| crystal | symmetry | case | functional | result |
|---|---|---|---|---|
| TaPd₂ | #71 | -2.25% [001] uniaxial strain, lateral dimensions fixed | r2SCAN | lowest zone-centre optic mode frequency (negative when imaginary) 122.1 cm⁻¹ |
| Sn₄CGe₃ | #115 | - | r2SCAN+rVV10+SOC | DOS within ~0.2 eV of E_F 0.099 states/eV per atom |
| ZrSi₂C₃ | #44 | - | BEEF-vdW | E_f -0.09 eV/atom |
| WPt₂Cu | #123 | - | HSE06 | DOS within ~0.2 eV of E_F 0.318 states/eV per atom; average v_F 7.332 10⁵ m/s |